{"compound": "Ru3Ir", "space_group": "Pmm2", "system": "ε_biax = +4.5% in the (001) plane", "method": "PBEsol", "mean density of states in a window of roughly ±0.2 eV centred on E_F [states/eV per atom]": 0.979}
{"compound": "Nb6CN2", "space_group": "P312", "method": "LDA", "mean density of states in a window of roughly ±0.2 eV centred on E_F [states/eV per atom]": 0.339}
{"compound": "Ta2Be", "space_group": "I4/mcm", "method": "LAK", "mean density of states in a window of roughly ±0.2 eV centred on E_F [states/eV per atom]": 0.530}
{"compound": "Ge2BiGaSe5", "space_group": "P3m1", "method": "r²SCAN+rVV10", "mean density of states in a window of roughly ±0.2 eV centred on E_F [states/eV per atom]": 0.292}
{"compound": "FeCoNi", "space_group": "P3m1", "method": "r²SCAN", "mean density of states in a window of roughly ±0.2 eV centred on E_F [states/eV per atom]": 0.974, "avg. Fermi velocity v_F [10⁵ m/s]": 2.977, "spin polarization around the Fermi energy [%]": -72.82, "highest spin magnetic moment among all atomic sites [μ_B]": 2.756}
{"compound": "Zr6BiSb", "space_group": "P-6m2", "system": "using the Ti6BiSb cell parameters", "method": "PBE", "mean density of states in a window of roughly ±0.2 eV centred on E_F [states/eV per atom]": 0.851}
{"compound": "L10 MgIn", "method": "AM05", "mean density of states in a window of roughly ±0.2 eV centred on E_F [states/eV per atom]": 0.391, "avg. Fermi velocity v_F [10⁵ m/s]": 13.15}
{"compound": "MgCuO2", "space_group": "P3m1", "method": "LDA", "mean density of states in a window of roughly ±0.2 eV centred on E_F [states/eV per atom]": 0.698, "spin polarization around the Fermi energy [%]": -9.17, "highest spin magnetic moment among all atomic sites [μ_B]": 0.159}
{"compound": "VMo2CrN4", "space_group": "P-6m2", "method": "PBE", "mean density of states in a window of roughly ±0.2 eV centred on E_F [states/eV per atom]": 0.458}
{"compound": "ThAs2", "space_group": "P4/nmm", "method": "BLYP", "mean density of states in a window of roughly ±0.2 eV centred on E_F [states/eV per atom]": 0.367}
{"compound": "B2 TiRu", "space_group": "Pm-3m", "method": "r²SCAN+rVV10", "mean density of states in a window of roughly ±0.2 eV centred on E_F [states/eV per atom]": 0.221, "avg. Fermi velocity v_F [10⁵ m/s]": 7.528}
{"compound": "Sn2Si3", "space_group": "Imm2", "system": "under +1.5% shear between [100] and [001]", "method": "PBE", "mean density of states in a window of roughly ±0.2 eV centred on E_F [states/eV per atom]": 0.074, "total energy per atom referenced to zero strain [meV per atom]": 0.831, "shear stress [GPa]": 0.671}
{"compound": "ZrSnSe4", "system": "freestanding sheet, ΔL/L_0 = +2% along the in-plane direction orthogonal to a shortest lattice vector, other dimensions clamped", "method": "optB88-vdW", "mean density of states in a window of roughly ±0.2 eV centred on E_F [states/eV per atom]": 0.231, "total energy per atom referenced to zero strain [meV per atom]": 2.347, "uniaxial membrane stress (negative in compression) [N/m]": 0.955}
{"compound": "BaAu2", "space_group": "P6/mmm", "method": "PBEsol", "remark": "doubtful", "mean density of states in a window of roughly ±0.2 eV centred on E_F [states/eV per atom]": 0.320}
{"compound": "NbWSe3Te", "space_group": "P3m1", "system": "ε_biax = +0.75% in the (0001) plane", "method": "PBE+D3(BJ)", "mean density of states in a window of roughly ±0.2 eV centred on E_F [states/eV per atom]": 0.632, "total energy per atom referenced to zero strain [meV per atom]": 1.052, "average in-plane normal stress (+ tensile, − compressive) [GPa]": 1.354}
{"compound": "K2HgSnCl6", "space_group": "P4/mmm", "system": "on the lattice of K2PbSnCl6", "method": "LDA", "mean density of states in a window of roughly ±0.2 eV centred on E_F [states/eV per atom]": 0.072}